rhombohedral AcBO<sub>3</sub> (R3m, rhombohedral)
functional: r2SCAN
bulk modulus: 84 GPa

monoclinic Mg<sub>2</sub>SrRaS<sub>4</sub> (Cm, monoclinic)
functional: r2SCAN+rVV10
bulk modulus: 52 GPa